We ran r²SCAN on rhombohedral cadmium metagermanate (space group R3c, No. 161) (on the lattice of ZnGeO3) and found that its lowest photon energy hν with α ≥ 10 μm⁻¹ is 4.891 eV, its optical reflectivity at a wavelength of 589 nm is 11.59 %, its 589 nm refractive index is 2.032, its extinction coefficient at 589 nm is 0.000, its 193 nm refractive index is 2.371 and its extinction coefficient at 193 nm is 0.494.
We ran GGA-PBEsol on Al3GaO4 (space group C2) (-2% biaxial strain in the (001) plane) and found that its lowest photon energy hν with α ≥ 10 μm⁻¹ is 2.363 eV, its optical reflectivity at a wavelength of 589 nm is 19.83 %, its 589 nm refractive index is 2.606, its extinction coefficient at 589 nm is 0.009, its 193 nm refractive index is 2.120 and its extinction coefficient at 193 nm is 0.702.